Formula; Symmetry; Method; rms Fermi velocity [10⁵ m/s]; a-axis plasma frequency [eV]; Plasma frequency along the b axis [eV]; c-axis plasma frequency [eV]
AgZn2Al; Pmm2; r²SCAN; 11.09; 6.90; 7.65; 6.40
Ba2HfTaO6; Fm-3m; r²SCAN; 5.69; 3.59; 3.59; 3.59